With r2SCAN, harmonic, we obtain for ZrPd2 (space group I4/mmm, tetragonal) a minimum optical phonon frequency at q = 0 (r2SCAN, imaginary given as negative) of 127 cm⁻¹, a highest optical phonon frequency at the Gamma point calculated with r2SCAN without LO/TO splitting of 179 cm⁻¹, a lowest phonon frequency at cell-doubling wave vectors from r2SCAN (negative values denote imaginary modes) of 20 cm⁻¹, a largest imaginary phonon frequency (r2SCAN, given as negative, 0 if none) of 0 cm⁻¹, a max. phonon freq. (r2SCAN) of 226 cm⁻¹ and a mean phonon wavenumber at the r²SCAN level of 128 cm⁻¹.
With r2SCAN, harmonic, we obtain for tetragonal double perovskite Sr2GaSbO6 a minimum optical phonon frequency at q = 0 (r2SCAN, imaginary given as negative) of 23 cm⁻¹, a highest optical phonon frequency at the Gamma point calculated with r2SCAN without LO/TO splitting of 784 cm⁻¹, a lowest phonon frequency at cell-doubling wave vectors from r2SCAN (negative values denote imaginary modes) of 36 cm⁻¹, a largest imaginary phonon frequency (r2SCAN, given as negative, 0 if none) of 0 cm⁻¹, a max. phonon freq. (r2SCAN) of 786 cm⁻¹ and a mean phonon wavenumber at the r²SCAN level of 320 cm⁻¹.
With r2SCAN, harmonic, we obtain for Rh5Sn3 (space group Pbam, orthorhombic) a minimum optical phonon frequency at q = 0 (r2SCAN, imaginary given as negative) of 48 cm⁻¹, a highest optical phonon frequency at the Gamma point calculated with r2SCAN without LO/TO splitting of 245 cm⁻¹, a lowest phonon frequency at cell-doubling wave vectors from r2SCAN (negative values denote imaginary modes) of 22 cm⁻¹, a largest imaginary phonon frequency (r2SCAN, given as negative, 0 if none) of 0 cm⁻¹, a max. phonon freq. (r2SCAN) of 245 cm⁻¹ and a mean phonon wavenumber at the r²SCAN level of 141 cm⁻¹.
With r2SCAN+rVV10, harmonic, we obtain for Au6InAl2 (space group I4/mmm, tetragonal) a minimum optical phonon frequency at q = 0 (r2SCAN, imaginary given as negative) of 22 cm⁻¹, a highest optical phonon frequency at the Gamma point calculated with r2SCAN without LO/TO splitting of 229 cm⁻¹, a lowest phonon frequency at cell-doubling wave vectors from r2SCAN (negative values denote imaginary modes) of -24 cm⁻¹, a largest imaginary phonon frequency (r2SCAN, given as negative, 0 if none) of -24 cm⁻¹ and a max. phonon freq. (r2SCAN) of 251 cm⁻¹.
With r2SCAN, harmonic, we obtain for rubidium hexaboride (space group Pm-3m, cubic) a minimum optical phonon frequency at q = 0 (r2SCAN, imaginary given as negative) of 208 cm⁻¹, a highest optical phonon frequency at the Gamma point calculated with r2SCAN without LO/TO splitting of 1152 cm⁻¹, a lowest phonon frequency at cell-doubling wave vectors from r2SCAN (negative values denote imaginary modes) of 136 cm⁻¹, a largest imaginary phonon frequency (r2SCAN, given as negative, 0 if none) of 0 cm⁻¹, a max. phonon freq. (r2SCAN) of 1152 cm⁻¹ and a mean phonon wavenumber at the r²SCAN level of 541 cm⁻¹.
With r2SCAN, harmonic, we obtain for WSi (space group P4/nmm) a minimum optical phonon frequency at q = 0 (r2SCAN, imaginary given as negative) of 176 cm⁻¹, a highest optical phonon frequency at the Gamma point calculated with r2SCAN without LO/TO splitting of 392 cm⁻¹, a lowest phonon frequency at cell-doubling wave vectors from r2SCAN (negative values denote imaginary modes) of 108 cm⁻¹, a largest imaginary phonon frequency (r2SCAN, given as negative, 0 if none) of 0 cm⁻¹, a max. phonon freq. (r2SCAN) of 412 cm⁻¹ and a mean phonon wavenumber at the r²SCAN level of 249 cm⁻¹.
Calculations on Sr3Ga2O6 (space group I4/mmm, tetragonal) with r2SCAN, harmonic yield a minimum optical phonon frequency at q = 0 (r2SCAN, imaginary given as negative) of 86 cm⁻¹, a highest optical phonon frequency at the Gamma point calculated with r2SCAN without LO/TO splitting of 652 cm⁻¹, a lowest phonon frequency at cell-doubling wave vectors from r2SCAN (negative values denote imaginary modes) of 52 cm⁻¹, a largest imaginary phonon frequency (r2SCAN, given as negative, 0 if none) of 0 cm⁻¹, a max. phonon freq. (r2SCAN) of 696 cm⁻¹ and a mean phonon wavenumber at the r²SCAN level of 290 cm⁻¹.
Calculations on NbSe5 (space group Cmcm, orthorhombic) with r2SCAN+rVV10, harmonic yield a minimum optical phonon frequency at q = 0 (r2SCAN, imaginary given as negative) of 31 cm⁻¹, a highest optical phonon frequency at the Gamma point calculated with r2SCAN without LO/TO splitting of 327 cm⁻¹, a lowest phonon frequency at cell-doubling wave vectors from r2SCAN (negative values denote imaginary modes) of -63 cm⁻¹, a largest imaginary phonon frequency (r2SCAN, given as negative, 0 if none) of -63 cm⁻¹ and a max. phonon freq. (r2SCAN) of 327 cm⁻¹.
Calculations on DyAgO2 (space group R-3m, rhombohedral) with r2SCAN, harmonic yield a minimum optical phonon frequency at q = 0 (r2SCAN, imaginary given as negative) of 79 cm⁻¹, a highest optical phonon frequency at the Gamma point calculated with r2SCAN without LO/TO splitting of 614 cm⁻¹, a lowest phonon frequency at cell-doubling wave vectors from r2SCAN (negative values denote imaginary modes) of 22 cm⁻¹, a largest imaginary phonon frequency (r2SCAN, given as negative, 0 if none) of 0 cm⁻¹, a max. phonon freq. (r2SCAN) of 654 cm⁻¹ and a mean phonon wavenumber at the r²SCAN level of 269 cm⁻¹.
With r2SCAN, harmonic, we obtain for La4Mg3In (space group Im-3m, cubic) a minimum optical phonon frequency at q = 0 (r2SCAN, imaginary given as negative) of -18 cm⁻¹, a highest optical phonon frequency at the Gamma point calculated with r2SCAN without LO/TO splitting of 201 cm⁻¹, a lowest phonon frequency at cell-doubling wave vectors from r2SCAN (negative values denote imaginary modes) of 24 cm⁻¹, a largest imaginary phonon frequency (r2SCAN, given as negative, 0 if none) of -18 cm⁻¹ and a max. phonon freq. (r2SCAN) of 201 cm⁻¹.
With r2SCAN+rVV10, harmonic, we obtain for GaGeSe (space group R-3m, rhombohedral) a minimum optical phonon frequency at q = 0 (r2SCAN, imaginary given as negative) of 49 cm⁻¹, a highest optical phonon frequency at the Gamma point calculated with r2SCAN without LO/TO splitting of 308 cm⁻¹, a lowest phonon frequency at cell-doubling wave vectors from r2SCAN (negative values denote imaginary modes) of 16 cm⁻¹, a largest imaginary phonon frequency (r2SCAN, given as negative, 0 if none) of 0 cm⁻¹, a max. phonon freq. (r2SCAN) of 308 cm⁻¹ and a mean phonon wavenumber at the r²SCAN level of 172 cm⁻¹.
With r2SCAN, harmonic, we obtain for cubic PZO (space group Pm-3m, cubic) a minimum optical phonon frequency at q = 0 (r2SCAN, imaginary given as negative) of -135 cm⁻¹, a highest optical phonon frequency at the Gamma point calculated with r2SCAN without LO/TO splitting of 546 cm⁻¹, a lowest phonon frequency at cell-doubling wave vectors from r2SCAN (negative values denote imaginary modes) of -181 cm⁻¹, a largest imaginary phonon frequency (r2SCAN, given as negative, 0 if none) of -181 cm⁻¹, a max. phonon freq. (r2SCAN) of 841 cm⁻¹ and an octahedral rotation mode frequency (r2SCAN, negative means imaginary) of -181 cm⁻¹.
Calculations on Ba3Ga2O6 (space group I4/mmm, tetragonal) with r2SCAN, harmonic yield a minimum optical phonon frequency at q = 0 (r2SCAN, imaginary given as negative) of 66 cm⁻¹, a highest optical phonon frequency at the Gamma point calculated with r2SCAN without LO/TO splitting of 599 cm⁻¹, a lowest phonon frequency at cell-doubling wave vectors from r2SCAN (negative values denote imaginary modes) of -223 cm⁻¹, a largest imaginary phonon frequency (r2SCAN, given as negative, 0 if none) of -223 cm⁻¹ and a max. phonon freq. (r2SCAN) of 636 cm⁻¹.
With r2SCAN, harmonic, we obtain for FeSn2 (space group I4/mcm) a minimum optical phonon frequency at q = 0 (r2SCAN, imaginary given as negative) of 103 cm⁻¹, a highest optical phonon frequency at the Gamma point calculated with r2SCAN without LO/TO splitting of 198 cm⁻¹, a lowest phonon frequency at cell-doubling wave vectors from r2SCAN (negative values denote imaginary modes) of 70 cm⁻¹, a largest imaginary phonon frequency (r2SCAN, given as negative, 0 if none) of 0 cm⁻¹, a max. phonon freq. (r2SCAN) of 204 cm⁻¹ and a mean phonon wavenumber at the r²SCAN level of 133 cm⁻¹.
With r2SCAN, harmonic, we obtain for BaAu4Al4 (space group I4/m, tetragonal) a minimum optical phonon frequency at q = 0 (r2SCAN, imaginary given as negative) of 22 cm⁻¹, a highest optical phonon frequency at the Gamma point calculated with r2SCAN without LO/TO splitting of 368 cm⁻¹, a lowest phonon frequency at cell-doubling wave vectors from r2SCAN (negative values denote imaginary modes) of -9 cm⁻¹, a largest imaginary phonon frequency (r2SCAN, given as negative, 0 if none) of -9 cm⁻¹ and a max. phonon freq. (r2SCAN) of 371 cm⁻¹.
Calculations on AuSn3 (space group I-42m) with r2SCAN+rVV10, harmonic yield a minimum optical phonon frequency at q = 0 (r2SCAN, imaginary given as negative) of 25 cm⁻¹, a highest optical phonon frequency at the Gamma point calculated with r2SCAN without LO/TO splitting of 160 cm⁻¹, a lowest phonon frequency at cell-doubling wave vectors from r2SCAN (negative values denote imaginary modes) of -14 cm⁻¹ and a max. phonon freq. (r2SCAN) of 166 cm⁻¹.
With r2SCAN, harmonic, we obtain for In2TeS4 (space group I4/m, tetragonal) a minimum optical phonon frequency at q = 0 (r2SCAN, imaginary given as negative) of 62 cm⁻¹, a highest optical phonon frequency at the Gamma point calculated with r2SCAN without LO/TO splitting of 355 cm⁻¹, a lowest phonon frequency at cell-doubling wave vectors from r2SCAN (negative values denote imaginary modes) of 34 cm⁻¹, a largest imaginary phonon frequency (r2SCAN, given as negative, 0 if none) of 0 cm⁻¹, a max. phonon freq. (r2SCAN) of 355 cm⁻¹ and a mean phonon wavenumber at the r²SCAN level of 179 cm⁻¹.
Calculations on CdAlSbTe (space group R3m, rhombohedral) with r2SCAN+rVV10, harmonic yield a minimum optical phonon frequency at q = 0 (r2SCAN, imaginary given as negative) of 37 cm⁻¹, a highest optical phonon frequency at the Gamma point calculated with r2SCAN without LO/TO splitting of 305 cm⁻¹, a lowest phonon frequency at cell-doubling wave vectors from r2SCAN (negative values denote imaginary modes) of 28 cm⁻¹, a largest imaginary phonon frequency (r2SCAN, given as negative, 0 if none) of 0 cm⁻¹, a max. phonon freq. (r2SCAN) of 322 cm⁻¹ and a mean phonon wavenumber at the r²SCAN level of 149 cm⁻¹.
Calculations on La2Pd4Zn5 (space group Fmmm, orthorhombic) with r2SCAN, harmonic yield a minimum optical phonon frequency at q = 0 (r2SCAN, imaginary given as negative) of 68 cm⁻¹, a highest optical phonon frequency at the Gamma point calculated with r2SCAN without LO/TO splitting of 233 cm⁻¹, a lowest phonon frequency at cell-doubling wave vectors from r2SCAN (negative values denote imaginary modes) of 38 cm⁻¹, a largest imaginary phonon frequency (r2SCAN, given as negative, 0 if none) of 0 cm⁻¹, a max. phonon freq. (r2SCAN) of 233 cm⁻¹ and a mean phonon wavenumber at the r²SCAN level of 123 cm⁻¹.
With r2SCAN, harmonic, we obtain for Na3CuO2 (space group Ibam, orthorhombic) a minimum optical phonon frequency at q = 0 (r2SCAN, imaginary given as negative) of 103 cm⁻¹, a highest optical phonon frequency at the Gamma point calculated with r2SCAN without LO/TO splitting of 535 cm⁻¹, a lowest phonon frequency at cell-doubling wave vectors from r2SCAN (negative values denote imaginary modes) of 67 cm⁻¹, a largest imaginary phonon frequency (r2SCAN, given as negative, 0 if none) of 0 cm⁻¹, a max. phonon freq. (r2SCAN) of 599 cm⁻¹ and a mean phonon wavenumber at the r²SCAN level of 256 cm⁻¹.
With r2SCAN, harmonic, we obtain for Ag3SbO4 (space group P4_122, tetragonal) a minimum optical phonon frequency at q = 0 (r2SCAN, imaginary given as negative) of -23 cm⁻¹, a highest optical phonon frequency at the Gamma point calculated with r2SCAN without LO/TO splitting of 632 cm⁻¹, a lowest phonon frequency at cell-doubling wave vectors from r2SCAN (negative values denote imaginary modes) of -18 cm⁻¹, a largest imaginary phonon frequency (r2SCAN, given as negative, 0 if none) of -23 cm⁻¹ and a max. phonon freq. (r2SCAN) of 635 cm⁻¹.
With r2SCAN, harmonic, we obtain for Zr2B (space group I4/mcm, tetragonal) a minimum optical phonon frequency at q = 0 (r2SCAN, imaginary given as negative) of -324 cm⁻¹, a highest optical phonon frequency at the Gamma point calculated with r2SCAN without LO/TO splitting of 409 cm⁻¹, a lowest phonon frequency at cell-doubling wave vectors from r2SCAN (negative values denote imaginary modes) of -285 cm⁻¹, a largest imaginary phonon frequency (r2SCAN, given as negative, 0 if none) of -324 cm⁻¹ and a max. phonon freq. (r2SCAN) of 428 cm⁻¹.
Calculations on BaSrZnWO6 (space group F-43m, cubic) with r2SCAN, harmonic yield a minimum optical phonon frequency at q = 0 (r2SCAN, imaginary given as negative) of -67 cm⁻¹, a highest optical phonon frequency at the Gamma point calculated with r2SCAN without LO/TO splitting of 840 cm⁻¹, a lowest phonon frequency at cell-doubling wave vectors from r2SCAN (negative values denote imaginary modes) of 37 cm⁻¹, a largest imaginary phonon frequency (r2SCAN, given as negative, 0 if none) of -67 cm⁻¹ and a max. phonon freq. (r2SCAN) of 840 cm⁻¹.
Calculations on Fe3Al2Si3 (space group P-1, triclinic) with r2SCAN, harmonic yield a minimum optical phonon frequency at q = 0 (r2SCAN, imaginary given as negative) of 129 cm⁻¹, a highest optical phonon frequency at the Gamma point calculated with r2SCAN without LO/TO splitting of 601 cm⁻¹, a lowest phonon frequency at cell-doubling wave vectors from r2SCAN (negative values denote imaginary modes) of 104 cm⁻¹, a largest imaginary phonon frequency (r2SCAN, given as negative, 0 if none) of 0 cm⁻¹, a max. phonon freq. (r2SCAN) of 601 cm⁻¹ and a mean phonon wavenumber at the r²SCAN level of 313 cm⁻¹.
Calculations on Cs2NbF6 (space group P-3m1, trigonal) with harmonic phonons (r2SCAN, with PBEsol+U's Born charges) yield a minimum optical phonon frequency at q = 0 (r2SCAN, imaginary given as negative) of 60 cm⁻¹, a highest optical phonon frequency at the Gamma point calculated with r2SCAN without LO/TO splitting of 580 cm⁻¹, a lowest phonon frequency at cell-doubling wave vectors from r2SCAN (negative values denote imaginary modes) of 40 cm⁻¹, a largest imaginary phonon frequency (r2SCAN, given as negative, 0 if none) of 0 cm⁻¹, a max. phonon freq. (r2SCAN) of 587 cm⁻¹ and a mean phonon wavenumber at the r²SCAN level of 202 cm⁻¹.
Calculations on BaCuInS3 (space group Cmcm, orthorhombic) with r2SCAN, harmonic yield a minimum optical phonon frequency at q = 0 (r2SCAN, imaginary given as negative) of 51 cm⁻¹, a highest optical phonon frequency at the Gamma point calculated with r2SCAN without LO/TO splitting of 282 cm⁻¹, a lowest phonon frequency at cell-doubling wave vectors from r2SCAN (negative values denote imaginary modes) of 30 cm⁻¹, a largest imaginary phonon frequency (r2SCAN, given as negative, 0 if none) of 0 cm⁻¹, a max. phonon freq. (r2SCAN) of 284 cm⁻¹ and a mean phonon wavenumber at the r²SCAN level of 155 cm⁻¹.
With r2SCAN+rVV10, harmonic, we obtain for Bi3AsTe6 (space group R3m, rhombohedral) a minimum optical phonon frequency at q = 0 (r2SCAN, imaginary given as negative) of 12 cm⁻¹, a highest optical phonon frequency at the Gamma point calculated with r2SCAN without LO/TO splitting of 175 cm⁻¹, a lowest phonon frequency at cell-doubling wave vectors from r2SCAN (negative values denote imaginary modes) of 9 cm⁻¹, a largest imaginary phonon frequency (r2SCAN, given as negative, 0 if none) of 0 cm⁻¹, a max. phonon freq. (r2SCAN) of 176 cm⁻¹ and a mean phonon wavenumber at the r²SCAN level of 85 cm⁻¹.
With r2SCAN+rVV10, harmonic, we obtain for Sb7(PF6)F34 (space group P-1) (remark: relaxed again to a volume 10% smaller than its try's) a minimum optical phonon frequency at q = 0 (r2SCAN, imaginary given as negative) of 43 cm⁻¹, a highest optical phonon frequency at the Gamma point calculated with r2SCAN without LO/TO splitting of 975 cm⁻¹, a lowest phonon frequency at cell-doubling wave vectors from r2SCAN (negative values denote imaginary modes) of 27 cm⁻¹, a largest imaginary phonon frequency (r2SCAN, given as negative, 0 if none) of 0 cm⁻¹, a max. phonon freq. (r2SCAN) of 986 cm⁻¹ and a mean phonon wavenumber at the r²SCAN level of 328 cm⁻¹.
With r2SCAN, harmonic, we obtain for NdPt3Al2 (space group P6/mmm, hexagonal) a minimum optical phonon frequency at q = 0 (r2SCAN, imaginary given as negative) of -22 cm⁻¹, a highest optical phonon frequency at the Gamma point calculated with r2SCAN without LO/TO splitting of 383 cm⁻¹, a lowest phonon frequency at cell-doubling wave vectors from r2SCAN (negative values denote imaginary modes) of 17 cm⁻¹, a largest imaginary phonon frequency (r2SCAN, given as negative, 0 if none) of -22 cm⁻¹ and a max. phonon freq. (r2SCAN) of 425 cm⁻¹.
With r2SCAN, harmonic, we obtain for Pd2TiIn (space group Fm-3m) a minimum optical phonon frequency at q = 0 (r2SCAN, imaginary given as negative) of 86 cm⁻¹, a highest optical phonon frequency at the Gamma point calculated with r2SCAN without LO/TO splitting of 187 cm⁻¹, a lowest phonon frequency at cell-doubling wave vectors from r2SCAN (negative values denote imaginary modes) of 36 cm⁻¹, a largest imaginary phonon frequency (r2SCAN, given as negative, 0 if none) of -23 cm⁻¹ and a max. phonon freq. (r2SCAN) of 216 cm⁻¹.
Calculations on tennantite (Cu12As4S13) with r2SCAN, harmonic yield a minimum optical phonon frequency at q = 0 (r2SCAN, imaginary given as negative) of 7 cm⁻¹, a highest optical phonon frequency at the Gamma point calculated with r2SCAN without LO/TO splitting of 381 cm⁻¹, a lowest phonon frequency at cell-doubling wave vectors from r2SCAN (negative values denote imaginary modes) of -20 cm⁻¹ and a max. phonon freq. (r2SCAN) of 388 cm⁻¹.
With r2SCAN, harmonic, we obtain for Ba3ZnAl4 (space group Pmmn, orthorhombic) a minimum optical phonon frequency at q = 0 (r2SCAN, imaginary given as negative) of 28 cm⁻¹, a highest optical phonon frequency at the Gamma point calculated with r2SCAN without LO/TO splitting of 328 cm⁻¹, a lowest phonon frequency at cell-doubling wave vectors from r2SCAN (negative values denote imaginary modes) of -12 cm⁻¹, a largest imaginary phonon frequency (r2SCAN, given as negative, 0 if none) of -12 cm⁻¹ and a max. phonon freq. (r2SCAN) of 329 cm⁻¹.